DFT results

crystal  space group  method  result
thallium mercury iodide TlHgI  P4/nmm  r2SCAN+rVV10  distance to the next valence band 1.07 eV
C₂H₈AgClN₂O₄  P2₁/c  r2SCAN+rVV10  electron mass within layers 1.1 m_e; electron density of states mass 1.9 m_e; effective density of conduction states at 300 K 6.4e+19 per cm³; distance to the next conduction band 0.16 eV; hole mass 3.7 m_e; hole mass within layers 3.0 m_e
strontium gold germanide Sr₄Au₃Ge  Pmm2  r2SCAN  plasma frequency 3.02 eV; rms Fermi velocity 3.72 ×10⁵ m/s; resistivity times mean free path 22.8 ×10⁻¹⁶ Ω m²; lowest plasma frequency 2.25 eV; highest plasma frequency 3.52 eV; resistivity times mean free path along best axis 16.1 ×10⁻¹⁶ Ω m²
uklonskovite (NaMg(SO₄)F·2H₂O)  -  r2SCAN  electrons per atom (filled shells, F 2p) 5.9; band centre from the valence band top (filled shells, F 2p) -2.85 eV
Au₂Cs₆ICl₃  C2/m  r2SCAN+rVV10  mean Bader charge (Cs) 0.82 e; mean Bader charge (Au) -0.79 e; mean Bader charge (I) -0.79 e; mean Bader charge (Cl) -0.86 e
sodium thallium iodide Na₃Tl₂I₅  R3̄m  r2SCAN shifted to the HSE06 gap + spin-orbit coupling  refractive index at 589 nm (across c) 2.20; refractive index at 589 nm (along c) 2.29
LaY2Pd2AgIn3  Amm2  r2SCAN  colour CIELAB (L*) 78; colour CIELAB (a*) 1; colour CIELAB (b*) 1; colour CIELAB (C*) 2
La2CoPd3Ge4  P4mm  r2SCAN  absorption of a small sphere in water (400 to 700 nm) 20 μm²/μm³; absorption of a small sphere in water (700 to 1350 nm) 7.7 μm²/μm³
intermetallic Ti₅TaRh₆  Immm  r2SCAN  states at the Fermi level per eV per atom of its element (Ti 3d) 0.64; states at the Fermi level per eV per atom of its element (Ta 5d) 0.74; states at the Fermi level per eV per atom of its element (Rh 4d) 0.24
rubidium gallium chloride RbGaCl₄  Pnma  HSE06  calculated least direct gap 6.06 eV; calculated band gap with spin-orbit coupling 6.05 eV
AgBS₂  P2₁  r2SCAN  hole mass (along b) 1.3 m_e; hole mass (at 19° from the normal to the bc plane) 2.0 m_e; hole mass (at 19° from c) 2.4 m_e
copper magnesium vanadium oxide Cu₄Mg₂V₆O₂₁  P1  r2SCAN  effective density of valence states at 300 K 4.3e+20 per cm³; distance to the next valence band of its spin 0.01 eV; distance to the valence top of the other spin 0.06 eV
BaRh2Zn3  Cmcm  r2SCAN  reflectance (450 nm) 49 %; reflectance (550 nm) 58 %; reflectance (633 nm) 60 %; reflectance (650 nm) 60 %
MnGe2F6  C2/c  r2SCAN+U  mean Bader charge (Mn) 1.67 e; mean Bader charge (Ge) 1.52 e; mean Bader charge (F) -0.79 e
barium iron selenide BaFe₂Se₃  Pm  r2SCAN+rVV10  elastic constant (C11) 48.2 GPa; elastic constant (C12) 25.2 GPa; elastic constant (C13) 23.3 GPa; elastic constant (C22) 89.9 GPa; elastic constant (C23) 34.3 GPa; elastic constant (C33) 57.6 GPa
intermetallic ScZrFeIr  F4̄3m  r2SCAN  colour CIELAB (L*) 76; colour CIELAB (a*) 0.00; colour CIELAB (b*) 1; colour CIELAB (C*) 1
MnSb2H4F16  P-1  r2SCAN+U+rVV10  mean Bader basin volume (Mn) 10.0 Å³; mean Bader basin volume (Sb) 8.2 Å³; mean Bader basin volume (H) 0.9 Å³; mean Bader basin volume (F) 15.0 Å³
intermetallic Sc₂CoPt  P4/mmm  r2SCAN  volume 17 Å³/atom
intermetallic Sc₄CuAu₂Zn  R3̄m  r2SCAN  width of hyperbolic range 0.00 eV; mean interband ε2 from 800 to 2500 nm 20
C₂₆H₃₁NO₃  P1  r2SCAN+rVV10  elastic constant (C24) -2.4 GPa; elastic constant (C25) -0.6 GPa; elastic constant (C26) 0.8 GPa; elastic constant (C34) 1.1 GPa; elastic constant (C35) 0.4 GPa; elastic constant (C36) 1.8 GPa
scandium iridium palladium boride ScIr₂PdB  P4/mmm  r2SCAN  plasma frequency 2.04 eV; rms Fermi velocity 3.89 ×10⁵ m/s; resistivity times mean free path 53.7 ×10⁻¹⁶ Ω m²; lowest plasma frequency 1.98 eV; highest plasma frequency 2.15 eV; resistivity times mean free path along best axis 36.8 ×10⁻¹⁶ Ω m²
Nd3AgSiSe7  P63  r2SCAN+rVV10  elastic constant (C11) 105 GPa; elastic constant (C12) 36.2 GPa; elastic constant (C13) 44.9 GPa; elastic constant (C33) 109 GPa; elastic constant (C44) 31.5 GPa
intermetallic La₆Pt₂In  C2/m  r2SCAN  colour CIELAB (L*) 82; colour CIELAB (a*) -2; colour CIELAB (b*) 5; colour CIELAB (C*) 6
lithium magnesium plutonium oxide Li₂Mg₃PuO₆  C2/m  r2SCAN  calculated least direct gap 1.24 eV; calculated band gap with spin-orbit coupling 1.17 eV